HSE06 on r2SCAN+rVV10 geometries gives wurtzite AlN with Ca on 2.08% of the cation sites and O on 2.08% of the anion sites (zero stress, one Al47CaN47O SQS supercell, coherent switching path through the planar layered-hexagonal structure) (remark: not checked against measurements) a ferroelectric switching barrier of 216.5 meV per formula unit.

r2SCAN+rVV10//rev-vdW-DF2 gives the reaction TaH3Cp2* → TaH3(Cp)* + (Cp)* on N-terminated ε-TaN(10-11) (remark: the same calculation in rev-vdW-DF2 missed its lab check; an adsorbate's ring lies on the surface, and has nearly left its metal; it probably has a faster way to split) an activation barrier relative to the adsorbed reactant of 0.58 eV.

r²SCAN gives a Zn atom (bonded to 4 O; to 5 O without the defect; 2.34 Å from the defect) at an O vacancy holding one H (charge +1; as H on metal; the missing O was bonded to 3 In and 1 Zn; nearest metals In at 2.0 Å, Zn at 2.3 Å, In at 2.4 Å, In at 2.5 Å and Zn at 2.8 Å) in In-Ga-Zn oxide (amorphous, 2:1:3 metal atomic ratio) (remark: such values missed their lab check; a learned potential made the glass) a ⁶⁷Zn C_Q of -20.3 MHz and an asymmetry ηQ of the quadrupole coupling tensor of 0.26.

B3LYP-D4/C-PCM predicts that the third transition state in the aqueous cleavage of the Ge-Ge bond of Ge(OH)3-GeH3 (a cluster model of germanium) by acid hydrolysis with H3O⁺ (3 further explicit waters, etchant at 1 mol/L, associative path; at this point: 2 H transfers) has a Ge–Ge_LG distance (LG: leaving group) of 4.102 Å and a magnitude of the imaginary frequency ν‡ of 799 cm^-1.

GGA-PBEsol predicts that the band of the O-H stretch of hydrogen-bonded OH bonded to Hf and Si (one mode per cell) at the reacting site before the step O-HfCl3* + iPrOH → O-HfCl2(OiPr)* + HCl (earlier: HfCl4 binds at O-H and loses Cl as HCl) on α-cristobalite SiO2(101) with 4.9 single silanols per nm² (1.6 nm² cell) (remark: not checked against measurements) has an IR intensity per cell with the field normal to the surface of 4.1 km/mol.

r2SCAN on r2SCAN+rVV10 geometries gives a Mo atom (bonded to 2 O and 2 Cl, and to Cu of the surface) of intact adsorbed MoO2Cl2 on bare Cu(100) (coverage 0.99 per nm²) (remark: at best metastable, as a reacted form is lower) a ground-state partial charge on Mo from Bader analysis of 1.95 e, a Bader atomic charge q(Mo) in the core-hole final state, hole charge counted of 1.52 e and a gain in QTAIM electron population of the adsorbate due to the core hole (exaggerates the charge transfer) of 1.16.

rev-vdW-DF2 predicts that an ordered monolayer of the carboxylic acid C7HF5O2 (R-COOH → RCOO* + H*, R = pentafluorophenyl, H* on a surface anion) on bare (001)-oriented monoclinic HfO2 surface (2-molecule cell, 2.53 molecules/nm²) (remark: this kind of calculation missed its lab check; such tilts were far too large; includes a rearrangement of the surface) has a mean polar angle of the tail axes w.r.t. the surface normal of 28.5 °.

HSE predicts that a molybdenum substitutional on titanium in tetragonal SrTiO3 (overall spin moment 2 μB when the defect charge is 0, 3 μB when it is -1) (remark: the carrier changes its orbital on the way; depends on the cell's size; may include a distortion of the host itself; from an extrapolated curve; such barriers missed their lab check, and real ones can be far lower) has a classical hole-capture energy barrier from the crossing of the configuration-coordinate curves, initial charge -1 of 1.61 eV.

r2SCAN on HSE06 geometries predicts that Al on Zr's site next to a vacancy of O in HfZrO4 [Pc] (polar orthorhombic phase, Hf and Zr in alternate (001) planes, charge 0, spin 1/2, on the O site with 2 Hf and 2 Zr at a mean 2.19 Å, about C1 symmetry, nucleus: Zr with 6 O at 2.04 to 2.24 Å, with the most spin) (remark: hardly checked against measurements for such a metal; much of the isotropic part may be the PAW potential's error; the isotropic part is numerically unsure by about 3 MHz; the orbital term is left out, and may be large; the isotropic part lacks core polarization; in a test radical the isotropic part was over 25% off the all-electron value) has an isotropic component of the ⁹¹Zr hyperfine tensor of -78.8 MHz.

HISS predicts that a defect pair of a tin substitutional on indium and a nitrogen substitutional on oxygen in InGaZnO4 [No. 10] (cation-ordered, In site with 6 O neighbours (mean 2.19 Å) and O site with 3 In + 1 Zn neighbours (mean 2.12 Å), moment 2 μB in charge state +2 and 1 μB in charge state +1, metastable configuration at charge +1) (remark: one charge is never the lowest (negative U); the pair isn't bound at some charges; such values missed their lab check) has a 0 K emission peak width (FWHM) for capture of a CBM electron by the +2 charge state of 0.49 eV.

r2SCAN+rVV10//rev-vdW-DF2 gives H loss from SiH2I2* to give SiHI2* and H* on the Si-terminated (10-12) facet of TaSi2 already carrying 6.5 I adatoms per nm² (lateral cell area: 1.53 nm²) (remark: the same calculation in rev-vdW-DF2 missed its lab check on clean surfaces' barriers; the barrier may be far too high, as the path may not begin at the reactant's lowest pose; the surface itself rearranges; the search may have missed a lower arrangement of the layer; a lower path, on which other bonds change too, may exist; any barrier to entering the layer is left out) a transition-state energy relative to the gas-phase reactant of 1.94 eV.

harmonic transition-state theory on rev-vdW-DF2 gives the reaction Hf(NH)F3* → Hf(HF)NF2* on Hf/N-terminated HfN(100) (remark: this method missed its lab check on barriers; probably too high; no saddle, and the path may rise further) a log10 of the forward rate constant in s⁻¹ at 200 °C of -18.1, a log10 of the forward rate constant in s⁻¹ at 300 °C of -12.5 and a log10 of the forward rate constant in s⁻¹ at 400 °C of -8.5.